DFT results

Task: estimate the GGA-PBEsol result for intermetallic NiPdTi2 (space group Pm) (remark: doubtful: the cell and its end members may not have kept one structure).
Answer: energy of mixing ΔE_mix (reference states: NiTi and PdTi, both in space group P21/m) 44.37 meV per atom